When Sr2SiCN4 (C2/m) is calculated with WC, the hole mass (harmonic mean over directions) is 1.221 m_e.

When RbCs3Se2 (Fmmm) is calculated with r²SCAN, the hole mass (harmonic mean over directions) is 2.143 m_e and the energy relative to the P-4m2 order is -1.213 meV/atom.

We ran r2SCAN+D3(BJ)-ATM on C2N2S2Se (Pnma) ((001) biaxial strain, ε = +3.6%) and found that its hole mass (harmonic mean over directions) is 2.607 m_e, its energy relative to the unstrained cell is 2.614 meV/atom and its mean in-plane stress, positive in tension is 0.593 GPa.

We ran rev-vdW-DF2 on orpiment (As2S3) ((010) biaxial strain, ε = -2%) and found that its hole mass (harmonic mean over directions) is 0.674 m_e, its energy relative to the unstrained cell is 5.303 meV/atom and its mean in-plane stress, positive in tension is -1.889 GPa.

We ran r²SCAN on K2ScAlF4Cl4 (I4/mmm) and found that its hole mass (harmonic mean over directions) is 1.664 m_e.

When ZrAs2O6F2 (P-3m1) is calculated with r2SCAN+D3(BJ) (remark: doubtful), the hole mass (harmonic mean over directions) is 2.285 m_e.

When PbSr3S4 (P4/mmm) (keeping the Sr3CaS4 lattice) is calculated with mBEEF, the hole mass (harmonic mean over directions) is 0.254 m_e.

We ran rev-vdW-DF2 on Se2S (P2_1) (pressurized to 4 GPa) and found that its hole mass (harmonic mean over directions) is 0.335 m_e.

We ran GGA-PBEsol on Cs3KAg2As2 (Pm) and found that its hole mass (harmonic mean over directions) is 1.665 m_e, its shear modulus (Hill average) is 7.76 GPa, its Young's modulus (Hill average) is 20.49 GPa, its Poisson's ratio (Hill average) is 0.320 and its longitudinal speed of sound in a polycrystal is 2.436 km/s.

When Cd7STe6 (I-4m2) is calculated with GGA-PBEsol, the hole mass (harmonic mean over directions) is 0.147 m_e.

We ran TASK on Al2GeS (I-42d) (pressurized to 2 GPa) and found that its hole mass (harmonic mean over directions) is 0.558 m_e and its median energy of the optical transitions is 5.281 eV.

We ran TASK on SnCdMg4S6 (P2/m) and found that its hole mass (harmonic mean over directions) is 0.674 m_e.